Computed values

Within DFT-r2SCAN, BaPdPt2 (R-3m, No. 166) is found to have an interband ε2 (3 eV) of 12 and an interband ε2 (5 eV) of 6.3.